First-principles data

Calculations on SrCuAs (space group P63/mmc) with PET-OMAD-S (machine-learned potential) (remark: without LO-TO splitting) yield a highest zone-center phonon frequency of 203 cm⁻¹.
Calculations on Mg2Bi3As (space group C2) with hybrid DFT (HSE06) yield a formation energy of -0.18 eV per atom.
Calculations on HfZrMoIr (space group P4mm) with MS-B86bl yield a calculated band gap of 0.00 eV.
Calculations on SrNiH6 (space group R-3m) with DD-r²SCANH yield a calculated smallest direct gap of 4.423 eV.
With DFT (PBEsol), we obtain for TiIr7 (space group Fm-3m) a formation energy of -0.38 eV per atom.
With DFT (r2SCAN), we obtain for MgCdZn2Te4 (space group I-4) a formation energy of -0.68 eV per atom.
With RS-DDH+SOC, we obtain for MgZn4Se3Te2 (space group R3m) (under biaxial strain of +2% in the (0001) plane, other dimensions fixed) a calculated smallest direct gap of 1.270 eV.
Calculations on CaAg3Si2 (space group P6/mmm) (on the lattice of CaAg3Ga2) with hybrid DFT (HSE06) yield a calculated band gap of 0.00 eV.